Calculated properties

DFT (PBE) predicts that the Co-Pt-Ni compound CoPt2Ni9 [Cmmm, orthorhombic] has a V/N of 11.8 A^3/atom. DFT-LDA predicts that Zn3PSb [Pmm2, orthorhombic] (-1.2% biaxial strain in the (001) plane) has a V/N of 19.8 A^3/atom. HSE06@PBE predicts that lanthanum yttriate [P3m1, trigonal] (+2.25% biaxial strain in the (10-10) plane) has a calculated energy gap of 5.88 eV. GFN1-xTB (tight binding) gives the indium gallium arsenide InGa5As6 [P3m1, trigonal] a Hill shear modulus of 26.42 GPa, a Young's modulus (Voigt–Reuss–Hill average) of 68.98 GPa, a second-order elastic constant C11 of 96.64 GPa, a second-order elastic constant C12 of 43.03 GPa, a second-order elastic constant C13 of 32.31 GPa and a second-order elastic constant C33 of 124.1 GPa. DFT (PBE) predicts that the iridium tungsten oxide IrWO5 [Amm2, orthorhombic] has a density of states N(E) averaged over approximately EF ± 0.2 eV of 0.261 states/eV per atom and a max. atomic spin moment ms of 0.000 μ_B. LDA (VWN) predicts that the hafnium platinum sulfide HfPtS4 [P2/m, monoclinic] (-0.8% biaxial strain in the (001) plane) (remark: doubtful: it includes the strain energy of another functional's geometry) has an E(ε) − E(0) of -1.506 meV atom⁻¹. MACE-MPA-0 (machine-learned potential) predicts that Ni3GaBi [P-6m2] has a V/N of 15.8 A^3/atom. PET-OMAD-S (machine-learned potential) predicts that the yttrium gallium aluminum nitride YGaAl2N4 [P-42m, tetragonal] has a formation energy of -1.13 eV per atom.